PtPd₃Ge₂ (space group P-6m2, #187); r2SCAN; density 12.08 g/cm³; mean distance to the nearest neighbour 2.590 Å; lattice constant a 4.271 Å; lattice constant c 5.736 Å; mean distance from the Pd site to its first shell of neighbours 2.824 Å
hcp Fe (space group P63/mmc); PBEsol; bulk modulus 325 GPa; vs measured: Fe (Im-3m): bulk modulus 160 GPa (approximate value)
silicon tetrachloride (space group I-43m, #217); G0W0+BSE; binding energy of the lowest direct exciton 3.088 eV; energy of the lowest bright exciton 7.798 eV; refractive index at 589 nm with excitons 1.510
Mn₄NiC₂As (space group P-6m2, #187); r²SCAN+rVV10; net magnetic moment 1.36 μB/atom
BaCa₃S₄ (space group Cmmm, #65), P-1 order; HSE06; volume 25.6 Å³/atom
SnGe₂SeTe₂ (space group Cm, #8), -1.5% uniaxial strain along [010]; LDA; energy relative to the unstrained cell 1.359 meV/atom; uniaxial stress, positive in tension -1.110 GPa
Zr₃GaN (space group Cmcm, #63), -1% uniaxial strain along [001]; r2SCAN; density of states within about 0.2 eV of the Fermi level 0.535 states/eV per atom; energy relative to the unstrained cell 1.333 meV/atom; uniaxial stress, positive in tension -2.439 GPa
PbAs (space group P6₃/mmc, #194); HSE06; density of states within about 0.2 eV of the Fermi level 0.323 states/eV per atom; mean Fermi velocity 8.854 10⁵ m/s
C₃H₈ClNO₄ (space group P2₁/c, #14); r²SCAN+D3(BJ)-ATM (remark: doubtful); hole mass (harmonic mean over directions) 5.413 m_e
LaY2O4 (space group Cmcm), +0.75% biaxial strain in the (001) plane; HSE06; energy relative to the unstrained cell 1.383 meV/atom; mean in-plane stress, positive in tension 2.073 GPa
Sn₅STe₄ (space group R3m, #160), +1% biaxial strain in the (11-20) plane; r2SCAN; volume 31.6 Å³/atom
InB₃N₄ (space group Imm2, #44); r²SCAN+D3(BJ); calculated smallest direct gap 0.766 eV